First-principles data

Task: estimate the r2SCAN shifted to the HSE06 gap result for RbMgH₃ (R3̄m).
Answer: lowest photon energy with direct absorption coefficient α_dir ≥ 1 μm⁻¹ 4.81 eV, calculated optical absorption onset relative to E_g 0.98 eV, lowest photon energy with direct absorption coefficient α_dir ≥ 10 μm⁻¹ 5.61 eV, direct absorption coefficient at 589 nm 0.00 per μm and maximum theoretical PV efficiency for a 0.5-micrometer-thick absorber (direct absorption only) 0.0 %

Task: estimate the r2SCAN+rVV10 result for SrCa2ScSe4 (P2/m).
Answer: formation enthalpy -2.15 eV/atom